{"formula": "orthorhombic MnZn₂N₃", "sg": "#36", "xc": "PBEsol+DMFT", "remark": "not the ground state", "maximum long-time d-shell magnetic moment in the paramagnetic phase [μ_B]": 1.791, "largest equal-time local magnetic moment of any d shell [μ_B]": 2.373}
{"formula": "MnPd9Au2", "sg": "P4/mmm", "case": "Ag substituting for Au, 1 in 4", "xc": "PBEsol+DMFT", "maximum long-time d-shell magnetic moment in the paramagnetic phase [μ_B]": 3.995, "largest equal-time local magnetic moment of any d shell [μ_B]": 4.073}
{"formula": "cubic Ta₃VMn₄Co₈", "sg": "#221", "xc": "PBEsol+DMFT", "maximum long-time d-shell magnetic moment in the paramagnetic phase [μ_B]": 3.504, "largest equal-time local magnetic moment of any d shell [μ_B]": 3.671}
{"formula": "CaTi2O4-type magnesium chromite", "case": "V_O[0] defect (next to 4 Cr), 42-atom cell", "xc": "PBEsol+DMFT", "remark": "not the ground state", "maximum long-time d-shell magnetic moment in the paramagnetic phase [μ_B]": 3.102, "largest equal-time local magnetic moment of any d shell [μ_B]": 3.268}
{"formula": "clinopyroxene magnesium metagermanate", "sg": "#15", "case": "Mo_Mg defect (site 2 of 2), 12.5% Mo", "xc": "PBEsol+DMFT", "maximum long-time d-shell magnetic moment in the paramagnetic phase [μ_B]": 2.823, "largest equal-time local magnetic moment of any d shell [μ_B]": 2.960}
{"formula": "orthorhombic Ir₅Co₃", "sg": "#65", "case": "Co_Ir[0] defect (site 1 of 3), 32-atom cell", "xc": "PBEsol+DMFT", "maximum long-time d-shell magnetic moment in the paramagnetic phase [μ_B]": 0.764, "largest equal-time local magnetic moment of any d shell [μ_B]": 1.633}
{"formula": "CrCo5Al4", "sg": "P4/mmm", "xc": "PBEsol+DMFT", "maximum long-time d-shell magnetic moment in the paramagnetic phase [μ_B]": 1.779, "largest equal-time local magnetic moment of any d shell [μ_B]": 2.586}
{"formula": "cubic LaFeF₆ (001)", "sg": "#225", "case": "12.8 Å film", "xc": "PBEsol+DMFT", "maximum long-time d-shell magnetic moment in the paramagnetic phase [μ_B]": 4.812, "largest equal-time local magnetic moment of any d shell [μ_B]": 4.830}
{"formula": "MnCr2S4", "sg": "P-1", "case": "neutral Mn interstitial, 28-atom cell", "xc": "PBEsol+DMFT", "maximum long-time d-shell magnetic moment in the paramagnetic phase [μ_B]": 4.443, "largest equal-time local magnetic moment of any d shell [μ_B]": 4.511}
{"formula": "Cr4NiGaS8", "sg": "I-4m2", "xc": "PBEsol+DMFT", "maximum long-time d-shell magnetic moment in the paramagnetic phase [μ_B]": 2.974, "largest equal-time local magnetic moment of any d shell [μ_B]": 3.226}
{"formula": "tetragonal VW", "sg": "#129", "xc": "PBEsol+DMFT", "maximum long-time d-shell magnetic moment in the paramagnetic phase [μ_B]": 0.182, "largest equal-time local magnetic moment of any d shell [μ_B]": 1.841, "quasiparticle mass renormalization": 1.173}
{"formula": "trigonal VSn₃S₄Te₄", "sg": "#156", "case": "P_S defect (site 4 of 4), 1 in 12", "xc": "PBEsol+DMFT", "remark": "doubtful: the cells may differ in a second way, such as a distortion that only some of them made, so their differences needn't come from the stated change", "maximum long-time d-shell magnetic moment in the paramagnetic phase [μ_B]": 1.243, "largest equal-time local magnetic moment of any d shell [μ_B]": 2.171}